Calculated properties

transition-state theory on RPBE//r2SCAN+rVV10 run on Si(111), with one Cl on each top Si atom, etch step (*Si)3SiCl + HF(g) → (*Si)2SiClF + *SiH (HF breaking the Si-Si back bond), 1.15 nm² cell (remark: r2SCAN+rVV10 missed its lab check on barriers; a higher saddle may lie on the way; other bonds change too) finished: log10 of the rate per empty site in s⁻¹ for gas-phase reactant at 1 Torr crossing the barrier at 25 °C = -40.8, log10 of the rate per empty site in s⁻¹ for gas-phase reactant at 1 Torr crossing the barrier at 250 °C = -22.2, log10 of the rate per empty site in s⁻¹ for gas-phase reactant at 1 Torr crossing the barrier at 600 °C = -12.1